Computed values

Compound  Space group  System  Functional  Remark  Result
aniline adsorbed on hydroxylated monoclinic ZrO2(-111), with 2.3 terminal OH, 2.3 bridging OH and 2.3 H2O per nm²  -  adsorbed as the whole molecule, 0.75 per square nanometre  HSE06-D3//r2SCAN+rVV10  not checked against measurements  adsorption energy (negative if bound) -1.41 eV
wurtzite GaN  P63mc  Cd on Ga's site next to Cd on Ga's site, charge -1, spin 1/2, about Cs symmetry, nucleus: Ga with 4 N at 1.92 to 1.96 Å, 5.04 Å from the atom with the most spin, mean of 2 alike  PBEsol on HSE06 geometries  -  quadrupole coupling eQVzz/h of ⁶⁹Ga -6.83 MHz; net spin on the atom (in its Voronoi cell) 0.002 electrons
clean (110)-oriented GaAs surface  -  C atom (bonded to H and 2 C, and to Ga of the surface) of intact adsorbed Pt(MeCp)Me3, adsorbate coverage of 0.74 per nm²  r2SCAN+rVV10  partly dissociated, with a bond stretched by over 18%  bond length C-H 1.09 Å; shortest bond length C-C 1.43 Å; longest bond length C-C 1.48 Å; bond length C-Ga (to the surface) 2.15 Å; height above the adsorbate-free surface's top heavy atom 1.4 Å
ordinary Ge–Ge bond with 2 extra F atoms near the interface of GeO2 with Ge(001)  -  at a depth of 1.1 Å in the Ge from interface 1  HSE06 hybrid DFT  one site in one model  net spin moment (charge state +1) 1 μB; largest Hirshfeld spin of one atom, on Ge (charge state +1) 0.44 μB
ferroelectric orthorhombic HfO2  -  Si_{Hf}-Ta_{Hf} associate, charge -2, spin 1/2, about C1 symmetry, nucleus: Hf with 7 O at 2.01 to 2.38 Å, 3.36 Å from the atom with the most spin  r2SCAN on HSE06 geometries  the electron may be partly the host's own  net spin on the atom (in its Voronoi cell) 0.006 electrons
zinc-blende InP  F-43m  Be on In's site next to Mg on In's site, charge 0, Cs symmetry, atom: the defect's Be, with 4 P as neighbours  r2SCAN meta-GGA  the defect has a further local mode, which wasn't calculated; further local modes may be missing  single-atom (Einstein) wavenumber (stiffest axis, with all other atoms held) 523 cm-1; single-atom (Einstein) wavenumber (middle axis, with all other atoms held) 497 cm-1; single-atom (Einstein) wavenumber (softest axis, with all other atoms held) 313 cm-1
ferroelectric LiTaO3  -  Sn_{Ta} defect  r2SCAN with HSE06 band edges  a further charge may be stable; this method missed its lab check  highest stable charge 1 e
W substituting for Co at the coincidence interface of Si-terminated CoSi2(111) with Ru(0001)  -  most compressed Co site, 0.86 nm² per solute atom, 7:13 surface-cell supercell match, 5.2° in-plane twist, strain of 2% and 2% applied to Ru  r2SCAN meta-GGA  not checked against measurements; an idealized interface, with no sites tried inside the Ru  segregation energy from its most stable form, off the lattice sites beside an empty Co site, in bulk CoSi2 (negative if bound) -1.06 eV
shorted metal-insulator-metal capacitor with CoAl(110) electrodes and a wurtzite ZnO(0001) dielectric  -  8 cation planes thick, CsCl-type CoAl strained to fit the film, single domain  PBEsol on r2SCAN+rVV10 geometries  the same calculation in HSE06 missed its lab check; an interface reacted; carriers spilled into the film in r2SCAN+rVV10, so barriers and fields reflect a pinned band edge, not the interface  electron barrier (interface that the polarization points away from) -1.03 eV; electron barrier (interface that the polarization points toward) -0.05 eV; hole barrier (interface that the polarization points away from) 1.73 eV; hole barrier (interface that the polarization points toward) 0.75 eV
a free-standing (10-10) film of 6 cation layers cut from wurtzite (P63mc) GaN  -  2×1 cell, bare, doped with 1 Al for Ga per 33 Å² cell, dopants in the outermost cation layer  r2SCAN on r2SCAN+rVV10 geometries  the same calculation in r2SCAN+rVV10 missed its lab check  segregation energy from the film's middle (negative if favorable) -0.091 eV per Al
TaN (tantalum nitride)  #187  migration of the iodine interstitial, in its equilibrium configuration I kicks out a host N atom and occupies its site  r2SCAN meta-GGA  not checked against measurements; the small cell strains the interstitial, raising its energy; the small cell strains the saddle, raising its energy; a lower path may have been missed  migration barrier for diffusion within the (001) plane (without zero-point energy) 5.87 eV; migration barrier for diffusion within the (001) plane (with zero-point energy) 5.86 eV
gaseous SnCl(OH)3  -  name: chlorotrihydroxotin  G0W0@ωB97X-D3(BJ)//ωB97X-D3(BJ)  not checked against measurements  binding energy of occupied level 2 (counted from the highest, with levels of like energy grouped) 12.3 eV; binding energy of occupied level 3 (counted from the highest, with levels of like energy grouped) 12.5 eV; binding energy of occupied level 4 (counted from the highest, with levels of like energy grouped) 13.5 eV; binding energy of occupied level 5 (counted from the highest, with levels of like energy grouped) 15.2 eV; binding energy of occupied level 6 (counted from the highest, with levels of like energy grouped) 17.1 eV; binding energy of occupied level 7 (counted from the highest, with levels of like energy grouped) 18.7 eV
Ru(10-10) with its terrace covered by 1.1 Cl per nm²  -  etch step *RuCl2 + *Cl → RuCl3(g) (the Ru is an adatom, and takes Cl from the terrace), 0.92 nm² surface cell  r2SCAN+rVV10  its electronic state is in doubt; r2SCAN+rVV10's magnetism here may be an artefact; the open-shell product is less sure  zero-point correction to the reaction energy (to the separated products) -0.03 eV
aqueous cleavage of the Zn-O bond of Zn(OH)(H2O)2-OSn(OH)3 (a cluster model of an oxide of In, Ga, Zn or Sn, such as IGZO or ITO) by F⁻  -  microsolvated by 3 extra waters, 1 mol/L etchant, metal binds the entering ligand first  LC-ωPBE-D3(BJ)/SMD//B3LYP-D4  this method missed its lab check; includes the metal's uptake of water; the metal may hold too few waters; forms with a further bridge, which can be much lower, were left out  Gibbs energy of the reactant complex relative to the separated reactants (25 °C) -76.9 kJ/mol; Gibbs energy of the first transition state relative to the separated reactants (Zn-F forms, 25 °C) -59.3 kJ/mol
a-GaZnO (Ga:Zn = 5:1)  -  O atom (bonded to 2 Ga and 1 Zn; 2.55 Å from the defect) at interstitial H (charge +1; as a hydroxyl; nearest metals Ga at 2.5 Å, Ga at 2.5 Å, Ga at 2.8 Å, Zn at 3.1 Å and Zn at 3.3 Å)  LAK on r2SCAN geometries  such values missed their lab check; a learned potential made the glass  quadrupole coupling C_Q of ¹⁷O 5.28 MHz
As3≡Ga• dangling bond near the HfO2/GaAs(110) interface  -  1.0 Å into the GaAs from interface 2, the lower (110) face of GaAs against HfO2, total charge 0, reaction: Ga• + HF → Ga-F + H  r2SCAN+rVV10  one path at one site in one model; not checked against measurements  reaction energy from separated reactants to separated products 0.34 eV
gaseous Co(Me-amd)(CH3)  -  Me-amd: N,N'-dimethylacetamidinate  ωB97M-V//ωB97X-D3(BJ)  -  ground-state spin multiplicity 4
fivefold site on the (01-12) surface of GaF3  -  reaction Ga(dmae)3* → Ga vacancy + Ga(dmae)3(g) (dmae = 2-dimethylaminoethoxide) at a top Ga atom (originally bonded to 5 F), 2.01 nm² surface cell  ωB97M-V//r2SCAN+rVV10  not checked against measurements; a state may be metastable  desorption energy of the etch product 6.60 eV
Ta2Si (tantalum silicide)  #140  isolated 1.17 nm thick (101) slab, slab of 18 atomic planes cleaved to leave Ta 0.34 Å above the underlying Si plane on each face, conduction along [010] at 300 K  RPBE on rescaled r2SCAN geometries  not checked against measurements  ballistic conductance per width 4.57 G₀/nm; ballistic conductance per cross-sectional area 0.299 ×10¹⁵ S/m²; ratio to the bulk's ballistic conductance per area 0.747; ratio to the bulk's conductivity (at the same constant relaxation time) 0.353
an adlayer of AlCl on Al/Cu-terminated θ-CuAl2(101)  -  1.41 nm² cell  rev-vdW-DF2  -  work function (0.7 per nm²) 5.00 eV; mean Bader charge per adsorbate (0.7 per nm²) 0.19 e; work function (4.3 per nm²) 5.45 eV; mean Bader charge per adsorbate (4.3 per nm²) 0.19 e; work function (5.7 per nm²) 5.50 eV; mean Bader charge per adsorbate (5.7 per nm²) 0.22 e
GaSb (110) surface, otherwise clean  -  reaction H2(g) + Cl* → H* + HCl(g) (exchange with a surface group; the molecule's H atom bonds to the surface group's Cl atom, and the rest of the molecule stays on the surface) at a surface Ga atom, H adsorbed on a neighbouring Sb atom, 1.58 nm² slab cell  HSE06-D3(BJ)//r2SCAN+rVV10  not checked against measurements  activation barrier (from the adsorbed state) 0.94 eV; transition-state energy (relative to the separated reactants) 0.81 eV; reverse barrier (from the adsorbed products) 0.23 eV; overall barrier (largest rise from any state to a later one, desorption included) 1.28 eV
reaction Rh(acac)(cod)* → Rh(acac)* + cod* on Rh(111) precovered with 10.2 H per nm²  -  1.57 nm² cell, acac: acetylacetonate, cod: 1,5-cyclooctadiene  optB88-vdW//rev-vdW-DF2  the same calculation in rev-vdW-DF2 missed its lab check on clean surfaces' barriers; the clean surface's value is doubtful; only an estimate, as no saddle converged  energy of the transition state less that on the clean surface, both relative to the gas 0.35 eV
HfSiO4  #141  Ni_{i} defect, in the most stable geometry along its diffusion pathway  HSE06 hybrid DFT  not checked against measurements  relaxation volume (charge 0) 6.6 Å³
aqueous cleavage of the Si-C bond of Si(OH)2-CH2 in the ring Si(OH)2CH2(SiH2CH2) (a cluster model of SiC or SiCO) by HF  -  3 additional explicit H₂O, etchant at 1 mol L⁻¹, associative reaction path  r2SCAN-D4/SMD//B3LYP-D4  this method missed its lab check  Gibbs energy of the reactant complex relative to the separated reactants (25 °C) 17.2 kJ/mol; Gibbs energy of the first transition state relative to the separated reactants (Si-F forms and H transfer, 25 °C) 58.2 kJ/mol; Gibbs energy of the intermediate relative to the separated reactants (adduct, 25 °C) 54.7 kJ/mol; Gibbs energy of the second transition state relative to the separated reactants (Si-C breaks and 2 H transfers, 25 °C) 83.9 kJ/mol; Gibbs energy of the product complex relative to the separated reactants (25 °C) -171.1 kJ/mol
the gas-phase oxidative addition PtCl2(CO)2 + PH3 → PtH(PH2)Cl2(CO)2  -  -  ωB97X-D3(BJ)  -  P-H distance (broken bond, in the product) 2.60 Å; P-H Mayer bond order (broken bond, in the product) 0.07; Pt-P distance (new bond in the product) 2.35 Å; Pt-P Mayer bond order (new bond in the product) 0.91; Pt-H distance (new bond in the product) 1.54 Å; Pt-H Mayer bond order (new bond in the product) 0.83
cubic diamond (C)  -  Be_{C}-V_{C} associate, charge -1, spin 1/2, about Cs symmetry, nucleus: C with 4 C at 1.54 to 1.55 Å, 2.45 Å from the atom with the most spin  r2SCAN on HSE06 geometries  -  net spin on the atom (in its Voronoi cell) 0.031 electrons
magnesium-doped wurtzite ZnS (25% of cation sites)  -  cell and ions relaxed to zero stress, single Zn36Mg12S48 SQS cell  r2SCAN+rVV10  -  mean Bader charge of Zn 0.97 e; mean Bader charge of Mg 1.67 e; mean Bader charge of S -1.15 e
diamond-cubic Ge  Fd-3m  C on Ge's site next to a vacancy of Ge, at the measured lattice, charge -3, C3v symmetry, atom: the defect's C, with 3 Ge as neighbours  r2SCAN meta-GGA  a nearby empty level may soften the modes too much  on-site force constant (stiffest axis, with all other atoms held) 16.6 eV/Å²; on-site force constant (middle axis, with all other atoms held) 16.5 eV/Å²; on-site force constant (softest axis, with all other atoms held) 3.21 eV/Å²
amorphous In-Ga-Zn oxide (In:Ga:Zn = 1:4:1)  -  O atom (bonded to 3 Ga; 2.92 Å from the defect) at an O vacancy holding two H (charge +2; as one H on metal and a hydroxyl; the missing O was bonded to 1 In, 1 Ga and 1 Zn; nearest metals Ga at 2.1 Å, Zn at 2.2 Å, In at 2.7 Å, Ga at 2.8 Å and Zn at 3.1 Å)  HSE06 on r2SCAN geometries  such values missed their lab check; a learned potential made the glass; the sign means little, as η is near 1  quadrupole coupling C_Q of ¹⁷O 3.93 MHz
vitreous InGaZnO4  -  reaction In-O + HCl → In-Cl + H-O of one molecule with one In-O bond, single typical site, bond length 2.2 Å, first shell of target In: 5 O, of leaving O: 2 Zn and 2 In, angles to the bond at O: 103°, 104°, 105°  r2SCAN+rVV10  this method missed its lab check on reaction energies; a learned potential made the glass; other bonds change too; the search is unsure in glasses with a metal; the molecule falls apart with no barrier  free energy of reaction (each gas at 1 bar, 25 °C) 1.36 eV; free energy of reaction (each gas at 1 bar, 400 °C) 1.96 eV; free energy of reaction (each gas at 1 bar, 900 °C) 2.74 eV
dissociation of Ru(cyclo[C(CH2CH2)CHCHCHCH])* into Ru* and cyclo[C(CH2CH2)CHCHCHCH]* on the Al/Ru-terminated RuAl(110) surface  -  -  rev-vdW-DF2  this method puts whole depositions too far uphill  reaction energy (each species adsorbed separately) 0.65 eV
added Rh atom in a-Si2N2O  -  charge state q = 0, lowest-energy site per supercell, averaged over supercells  r2SCAN+rVV10 on r2SCAN geometries  not checked against measurements; a learned potential made the glass; the guest binds to a flaw of the glass in some cells  solution energy (against bulk Rh) 1.85 eV; solution energy (against a free Rh atom) -3.94 eV